r²SCAN gives Cd on the Au site (CdAu) in Au₂GaSr (#194) (substituted fraction x = 1/16) a substitution energy E_sub of 0.58 eV.
SevenNet-0 (machine-learned potential) predicts that Pt on the Cu site (PtCu) (next to 5 In and 9 Ni) in Cu₃In₄Ni₅ (#156) (substituted fraction x = 1/9) has a substitution energy E_sub of -0.63 eV.
SCAN+rVV10 gives Rh on the Si site (RhSi) in B20 NiSi (#198) (substituted fraction x = 1/16) (remark: doubtful: it includes the strain energy of another functional's geometry) a substitution energy E_sub of -1.90 eV.
r²SCAN predicts that Hf on the Sc site (HfSc) in Au₄MgSc₂Sr (#166) (substituted fraction x = 1/8) has a substitution energy E_sub of 0.81 eV.
OFR2 gives Zn on the Co site (ZnCo) in Co₄PdSe₈ (#119) (substituted fraction x = 1/8) (remark: doubtful: it includes the strain energy of another functional's geometry) a substitution energy E_sub of 0.71 eV.
MACE-MPA-0 (machine-learned potential) predicts that Pb on the Ag site (PbAg) in AgZr₂ (#139) (substituted fraction x = 1/9) (remark: doubtful: it relaxed to a cell whose proportions differ from the given one's by over 8%) has a substitution energy E_sub of -0.06 eV.
vdW-DF2 predicts that Au on the Cu site (AuCu) in CuGa₂Pd₃ (#123) (substituted fraction x = 1/4) (remark: doubtful: it includes the strain energy of another functional's geometry) has a substitution energy E_sub of 0.21 eV.
vdW-DF3-opt1 gives Sc on the Ti site (ScTi) (site 2 of 2) in C₂InPTi₄ (#187) (substituted fraction x = 1/16) (remark: doubtful: it includes the strain energy of another functional's geometry) a substitution energy E_sub of 0.36 eV.
r²SCAN predicts that Ba on the Sr site (BaSr) (8-fold site) in P₄PdSr₃ (#71) (substituted fraction x = 1/12) has a substitution energy E_sub of 0.05 eV.
LDA gives Fe on the Co site (FeCo) in CoGa₅Y (#123) (substituted fraction x = 1/4) (remark: doubtful: it includes the strain energy of another functional's geometry) a substitution energy E_sub of 0.38 eV.
PBEsol gives Ni on the Zn site (NiZn) (14-fold site) in GaPd₄SnZn₂ (#123) (substituted fraction x = 1/8) a substitution energy E_sub of 0.38 eV.
PBEsol gives Nb substituting for V in V3Ni (Pm-3n) (1 in 24) a substitution energy E_sub of 0.39 eV.
vdW-DF-cx gives Se on the S site (SeS) (3-fold site) in Cr₆LaS₈ (#148) (substituted fraction x = 1/16) (remark: doubtful: it includes the strain energy of another functional's geometry) a substitution energy E_sub of 1.28 eV.
r²SCAN gives Pd on the Au site (PdAu) (next to 6 Al) in Al₅Au₅Sr₂ (#47) (substituted fraction x = 1/10) a substitution energy E_sub of -0.46 eV.
HSE06 gives As on the Sc site (AsSc) in C₃Sc₄ (#220) (substituted fraction x = 1/16) a substitution energy E_sub of 2.84 eV.
PET-OMat-S (machine-learned potential) predicts that Ag on the Zn site (AgZn) (site 1 of 3) in SeZn (#160) (substituted fraction x = 1/12) has a substitution energy E_sub of 1.62 eV.